Compound  Space group  Method  Remark  Formation energy referenced to the Cm phases of Si5C7 and Ge5C7 [meV per atom]
Si3Ge2C7  Cm  DFT (LDA)  doubtful: it includes the strain energy of another functional's geometry  15.98
SiGe4C7  Cm  DFT-r2SCAN  doubtful: the cell and its end members may not have kept one structure  91.83